Simulation summary

When interstitial Pd in BiSbTe3 in P2/m (an ordered alloy) is calculated with HSE06 (remark: a lower state may be missing; a further charge may be stable; this method missed its lab check), the only stable charge is 0.00 e. When Se on Te's site in rhombohedral Bi2Te3 in R-3m (on the 3a site with 6 Bi neighbours at a mean 3.27 Å) is calculated with HSE06 (remark: this method missed its lab check), the only stable charge is 0.00 e.